We ran r2SCAN meta-GGA on trigonal MgSc2GeO6 (P-3m1) (+1.6% biaxial strain in the (0001) plane, other dimensions held) and found that its average nearest-neighbor distance is 1.985 Å, its shortest O–neighbor distance in the first coordination shell is 1.894 Å and its longest O–neighbour distance in the first coordination sphere is 2.055 Å.
When rock-salt PbSe (Fm-3m) (+4.5% shear strain between [110] and [001]) is calculated with HSE06 hybrid DFT, the average nearest-neighbor distance is 3.086 Å, the shortest Se–neighbor distance in the first coordination shell is 3.086 Å and the longest Se–neighbour distance in the first coordination sphere is 3.086 Å.
When monoclinic Sr2CaAu3Si6 (C2/m) (on the lattice of Sr2CaPd3Si6) is calculated with GGA-PBEsol, the average nearest-neighbor distance is 2.627 Å and the avg. NN distance at the Au site (6 neighbors) is 2.511 Å.
When monoclinic ordered In0.25Al0.75As0.25Sb0.75 (Cm) (+3% biaxial strain in the (001) plane, other dimensions held) is calculated with HSE06 hybrid DFT, the average nearest-neighbor distance is 2.652 Å, the shortest In–neighbor distance in the first coordination shell is 2.805 Å and the longest In–neighbour distance in the first coordination sphere is 2.867 Å.
When SrSn2Br5Cl (Cm) (on the lattice of SrPb2Br5Cl) is calculated with r2SCAN meta-GGA, the average nearest-neighbor distance is 2.909 Å and the avg. NN distance at the Sn site (7 neighbors) is 3.119 Å.
When rhombohedral ordered In0.75Al0.25P (R3m) (+1.5% shear strain between [11-20] and [0001]) is calculated with GGA-PBEsol, the average nearest-neighbor distance is 2.469 Å, the shortest P–neighbor distance in the first coordination shell is 2.358 Å and the longest P–neighbour distance in the first coordination sphere is 2.556 Å.
When tetragonal TiPt5P (P4/mmm) (+1.5% shear strain between [110] and [001]) is calculated with r2SCAN meta-GGA, the average nearest-neighbor distance is 2.534 Å, the shortest Pt–neighbor distance in the first coordination shell is 2.438 Å and the longest Pt–neighbour distance in the first coordination sphere is 2.800 Å.
When KLi2SbS4 (I-42m) (+3% shear strain between [110] and [001]) is calculated with r2SCAN meta-GGA, the average nearest-neighbor distance is 2.488 Å, the shortest Sb–neighbor distance in the first coordination shell is 2.339 Å and the longest Sb–neighbour distance in the first coordination sphere is 2.347 Å.
When WSi (P213) (on the lattice of CrSi) is calculated with r2SCAN meta-GGA, the average nearest-neighbor distance is 2.310 Å and the avg. NN distance at the W site (13 neighbors) is 2.608 Å.
We ran HSE06 hybrid DFT on orthorhombic ordered Zr0.25Ti0.5Hf0.25O2 (Cmmm) (on the lattice of ZrTi2GeO8) and found that its average nearest-neighbor distance is 1.932 Å and its avg. NN distance at the Hf site (6 neighbors) is 2.018 Å.
When trigonal Ti2Zr3WC3 (P3m1) (on the lattice of Ti2Ta3WC3) is calculated with GGA-PBEsol, the average nearest-neighbor distance is 2.132 Å and the avg. NN distance at the Zr site (3 neighbors) is 2.203 Å.
When monoclinic MoTlOCl4 (C2) (+1.5% biaxial strain in the (100) plane, other dimensions held) is calculated with r2SCAN+rVV10, the average nearest-neighbor distance is 2.291 Å, the shortest O–neighbor distance in the first coordination shell is 1.684 Å and the longest O–neighbour distance in the first coordination sphere is 1.684 Å.
We ran r2SCAN meta-GGA on rhombohedral ordered In0.5Al0.5P0.25As0.75 (R3m) (on the lattice of In2Al2PSb3) and found that its average nearest-neighbor distance is 2.624 Å and its avg. NN distance at the As site (4 neighbors) is 2.714 Å.
When orthorhombic Al2S2Se (Imm2) (on the lattice of Ga2S2Se) is calculated with r2SCAN meta-GGA, the average nearest-neighbor distance is 2.301 Å and the avg. NN distance at the Al site (4 neighbors) is 2.302 Å.
We ran r2SCAN meta-GGA on hexagonal Ta2Ru3VN6 (P-6m2) (on the lattice of Ta2Nb3VN6) and found that its average nearest-neighbor distance is 2.074 Å and its avg. NN distance at the Ru site (6 neighbors) is 2.252 Å.
When tetragonal ordered SnS0.25Se0.5Te0.25 (P4mm) (on the lattice of Pb4SSe2Te) is calculated with GGA-PBEsol, the average nearest-neighbor distance is 2.852 Å and the mean first-shell distance at the Sn site is 3.064 Å.